Compound  Functional  Remark  ΔE for moving the solute from its most stable bulk Au site to the segregation site (negative = downhill) [eV]
diffusion of germanium along a Σ7 (321)[-111] symmetrical tilt grain boundary in face-centered cubic gold  RPBE  the same calculation in r2SCAN missed its lab check  -0.43